## rocksalt SrO/BaO (110) superlattice, alternating 2 and 1 cation planes, zero stress
HSE06 on r²SCAN+rVV10 geometries results
remark: not checked against measurements
energy relative to 0.667 rock-salt SrO + 0.333 rock-salt BaO: 47.6 meV per formula unit

## a-In-Ga-O (cation ratio In:Ga = 1:2), In atom (bonded to 5 O; to 6 O without the defect; 2.93 Å from the defect) at interstitial H (charge -1; as H on metal; nearest metals Ga at 1.5 Å, Ga at 2.1 Å, In at 2.8 Å, Ga at 2.8 Å and In at 2.9 Å)
HSE06 on r²SCAN geometries results
remark: such values missed their lab check, which had only other elements; a learned potential made the glass; usually not the lowest form at this charge; the sign means little, as η is near 1
¹¹⁵In NMR quadrupolar coupling parameter C_Q: -249 MHz

## P21/c Hf0.5Zr0.5O2, in-plane lattice fixed to the polar phase's (111) plane at -2% biaxial strain, most stable orientation of this phase, one Hf16Zr16O64 special quasirandom structure
LDA results
remark: not checked against measurements; the monoclinic phase is strongly distorted
mean static relative permittivity at constant strain: 21.0
static out-of-plane κ at fixed strain, long axis ≈55° and twofold axis ≈55° from the film normal, normal within its acute angle: 20.4
mean high-frequency relative permittivity: 5.14
lowest principal static dielectric constant at constant strain: 16.2
median principal value of the static relative permittivity tensor, constant strain: 20.5
highest principal static relative permittivity at constant strain: 26.5

## an extra La atom in amorphous Si2N2O, mean over cells' lowest sites
PBEsol on r²SCAN geometries results
remark: not checked against measurements; a learned potential made the glass; the guest binds to a flaw of the glass in some cells
transition level ε(3+/+) measured from the VBM: 0.49 eV

## Ti(CH3CH(CH3)OH)(CH3CH(CH3)O)3N adsorbed on N/Ti-terminated TiN(100)
rev-vdW-DF2 results
longest C–O bond in the adsorbed species: 1.46 angstrom
r(Ti–N) within the adsorbate: 1.76 angstrom

## SnO2 [P42/mnm], glide by [001] on the (010) slip plane, interplanar spacing 0.92 Å at the slip plane
LDA on r²SCAN geometries results
remark: not checked against measurements
unstable stacking fault energy γ_usf with relaxation only normal to the slip plane: 3307 mJ/m²

## amorphous 10:1:1 indium-gallium-zinc oxide, In atom (with a share of the trapped electrons; neighbours O at 2.19, 2.23, 2.27, 2.34 and 2.53 Å; nearest metal In at 2.77 Å; 3.47 Å from the defect) at interstitial H (charge -1; as a hydroxyl; nearest metals In at 2.5 Å, In at 2.6 Å, In at 2.8 Å, In at 2.8 Å and Zn at 3.4 Å)
r²SCAN ΔSCF results
remark: not checked against measurements; a learned potential made the glass; it may ionize in a larger cell; metals trap two of the electrons, and in HSE06 such forms are almost never as stable as charge +1; without the cell's charged background, about 0.2 eV higher per unit of positive charge
In 3d core-level binding energy shift relative to the In average in the defect-free film: -0.38 eV

## fcc-Cu(111)/hcp-Ti(0001)/fcc-Cu(111) with a 4-atomic-layer Ti film, bottom-up layer order, 4:3:4 surface meshes in the common cell, largest strain 0.4%, in-plane misorientation of close-packed rows 30° between layers 1 and 2 and 30° between layers 2 and 3, twinned electrodes
LAK + Landauer transport results
remark: the same calculation in r2SCAN missed its lab check on sharp joins of pure metals; an idealized interface
ASR (area-specific resistance): 5.56 fΩ m²
mean reflection coefficient for electrons: 86.1 %
G/A (Landauer): 0.1549 ×10¹⁵ S/m²

## 4H-SiC, Co-on-Si substitution, 4H polytype, charge 0, spin 1/2, on the hexagonal site of Si, about Cs symmetry, nucleus: C with 3 Si at 1.87 to 1.89 Å and 1 Co at 1.93 Å, 1.93 Å from the atom with the most spin, mean of 2 alike
PBEsol on HSE06 geometries results
remark: may be spin-contaminated
A_iso(¹³C): -4.32 MHz
anisotropic ¹³C HFC A_aniso (A∥ = A_iso + 2A_aniso): -2.54 MHz
Voronoi spin population of the atom: 0.015 electrons

## GaN, defect pair of a F-on-N substitution and a Ga-site vacancy, total spin moment of 1 μB in the 0 charge state and 0 μB in the -1 charge state
DD-r²SCAN results
remark: such values missed their lab check
free-to-bound emission linewidth at 0 K (electron capture in charge state 0): 0.44 eV
spectral width of the emission at T = 0 K (h⁺ capture, initial q = -1): 0.38 eV

## LaGeI [P-3m1], structure optimized with r2SCAN
HSE06 + Boltzmann transport with a constant relaxation time results
remark: the same calculation in r2SCAN missed its lab check on Hall coefficients for a constant mean free path; without dispersion, so weakly bound layers or chains may lie too far apart; so anisotropic that a polycrystal's value can lie far from the mean; numerically unsure, as it hardly conducts in one direction
ordinary Hall coefficient R0 at 295 K in a weak field parallel to a (negative for electron-like carriers): -1.99 ×10⁻¹⁰ m³/C
weak-field ordinary Hall constant at 295 K for a c-axis field (positive if hole-like): -3.95 ×10⁻¹⁰ m³/C
ordinary RH at 295 K (low-field limit, directional average, negative if electron-like): -2.64 ×10⁻¹⁰ m³/C

## the gas-phase dissociative electron attachment e⁻ + SnFI → SnI + F⁻
r²SCAN-D4//ωB97X-D3(BJ) results
remark: not checked against measurements
thermochemical onset at 0 K: 1.70 eV

## zinc blende Ge0.5Si0.5, Cr-on-Ge substitution, RTA solution at 300 K, ordered approximant, uncharged defects at 1 x 10^20/cm3, 2 unpaired e⁻ per defect
PBEsol (partly with r²SCAN force constants) + T-matrix and Boltzmann transport results
remark: the same calculation in r2SCAN missed its lab check; leaves out scattering by the defect's spin or reorientation; from a small supercell, whose images affect the defect strongly; the real, disordered material conducts heat much less well
phonon frequency at 50% cumulative lattice thermal conductivity: 1.4 THz
phonon MFP Λ at κ_cum/κL = 50%: 680 nm

## the reaction NHNH* → 2 NH* on Rh(211)
harmonic transition-state theory on r²SCAN+rVV10//rev-vdW-DF2 results
remark: the same calculation in rev-vdW-DF2 missed its lab check on barriers; the slab's lower magnetic state isn't used
lg(k_fwd/s⁻¹) at 200 °C: 5.3
lg(k_fwd/s⁻¹) at 300 °C: 6.8
lg(k_fwd/s⁻¹) at 400 °C: 7.8
base-10 logarithm of the per-site reverse rate constant in s⁻¹ at 300 °C and unit coverages: -3.5
log10 of the fraction of gas-phase collisions with the surface that lead to reaction at 300 °C: 0.0

## gas-phase dissociative electron attachment e⁻ + Ir(allyl)(CO)2 → Ir(CO)2⁻ + allyl
ωB97M-V//ωB97X-D3(BJ) results
remark: not checked against measurements; far from the other functionals
thermochemical onset at 0 K: 1.73 eV

## orthorhombic Pca2_1 Hf0.5Zr0.5O2:Y (6.25% of cation sites) with compensating vacancies on 1.56% and additional uncompensated vacancies on 3.12% of the O sites, 0 GPa, Hf15Zr15Y2O61 quasirandom supercell, single configuration
r2SCAN results
remark: not checked against measurements
cell length a: 5.276 angstrom
cell length b: 5.065 angstrom
c-axis length: 5.092 angstrom

## bare Cu(111), reaction Ru(tmm)(CO)3 → Ru(tmm)(CO)2* + CO* (Ru(tmm)(CO)3 = tricarbonyl(trimethylenemethane)ruthenium) at a full inhibitor layer of diethyl sulfide (bound by Et2S → C4H9S* + ½ H2; 2.7 per nm²), 1.48 nm² cell, gas at 10 Pa
transition-state theory on optB88-vdW//r²SCAN+rVV10 results
remark: not checked against measurements; the inhibitors move aside, over an unknown barrier; the top may be a constrained point on the way into the layer; with estimated vibrations
log10 of the forward rate constant from the adsorbed state (s⁻¹) at 250 °C: -1.9

## Si44O66 model of amorphous SiOₓ with x = 1.5, reaction Si-Si + HF → Si-F + H-Si of one molecule with one Si-Si bond, at one 2.33 Å bond picked for a low transition state, with the attacked Si bonded to 2 O and 2 Si, and the leaving Si to 2 O and 2 Si at angles of 101°, 111° and 122° to the bond, in the product
r²SCAN+rVV10 results
remark: the glass is a bond-switching model
distance between the attacked and leaving Si atoms: 3.38 angstrom
distance from the molecule-derived F to the attacked Si site: 1.62 angstrom
F(molecule)–H(transferred) distance: 2.25 angstrom
leaving Si–transferred H separation: 1.48 angstrom

## Ni3P [I-4], structure optimized with r2SCAN
HSE06 results
a-axis ρ₀λ figure of merit in the constant-mean-free-path approximation: 22.1 ×10⁻¹⁶ Ω m²
c-axis ρ₀λ figure of merit in the constant-mean-free-path approximation: 10.7 ×10⁻¹⁶ Ω m²
ρ0λ from the directionally averaged conductivity in the constant-mean-free-path approximation: 16.3 ×10⁻¹⁶ Ω m²

## non-crystalline Al2O3 layer over a non-crystalline SiO2 underlayer, Si atom (bonded to 3 O at 1.57 to 1.63 Å and 1 F at 1.63 Å; bonded to the added F; 0.1 Å into the amorphous Al2O3 from the interface) at an O vacancy with added F (charge +1; 0.3 Å into the amorphous Al2O3 from the interface) in a stack
r²SCAN ΔSCF on HSE06 geometries results
remark: atoms' shifts narrowly missed their lab check; one small model of the interface; includes a wider rearrangement of the stack; the frozen core made Si's shifts 12% too large in test molecules; includes this model's interface dipole
Si 2p binding energy shift relative to the average inside the defect-free amorphous SiO2: 1.24 eV

## a-InGaZnO4 (cooling rate 3 K/ps), O atom (bonded to 2 In and 2 Zn at 1.97 to 2.19 Å), pristine structure from quench run 7
r²SCAN with semicore states results
remark: such values missed their lab check; a learned potential made the glass
C_Q(¹⁷O): 2.80 MHz

## In-doped wurtzite AlN with In on 16.7% of cation sites, (0001) film, -3% biaxial strain, one Al40In8N48 SQS, single-domain
LDA results
remark: the same calculation in r2SCAN+rVV10 missed its lab check
out-of-plane d33,f of a substrate-clamped film: 2.27 pm/V

## paired Sc_Ga substituents at the 180° DW on (21-30) in wz-GaN, IDB*, kink density 1 per 2.5 cells, wall displacement via kink migration, defect charge state q = 0, located at (0.333, 0.667, 0) and (-0.333, 0.333, -0.5) in the non-polar reference (parent) cell, wall coverage one per 87 Å²
LDA on r²SCAN+rVV10 geometries results
remark: not checked against measurements
binding energy of the defect to the domain wall, positive for attraction: 0.254 eV
abs(E_domain 1 − E_domain 2) of the defect: 0.000 eV

## α-cristobalite SiO2(101) with 4.9 single silanols per nm², Hf atom (in Cl2HHfSe; bonded to 2 Cl and Se, and to 2 O of the surface) of the adsorbed product of the step O-HfCl3* + H2Se → O-HfCl2(SeH)* + HCl (earlier: HfCl4 binds at O-H and loses Cl as HCl), coverage 0.61 per nm²
r²SCAN ΔSCF on r²SCAN+rVV10 geometries results
remark: not checked against measurements; the product may have lower forms; less sure for a transition metal in a compound
XPS chemical shift of Hf 4f7/2 vs. Hf bonded to 4 Cl in HfCl4(g): -1.34 eV
initial-state contribution to the Hf 4f7/2 core-level shift relative to Hf bonded to 4 Cl in gas-phase HfCl4: -0.57 eV
final-state relaxation contribution to the Hf 4f7/2 chemical shift from hafnium bonded to 4 chlorine atoms in the free HfCl4 molecule: -0.77 eV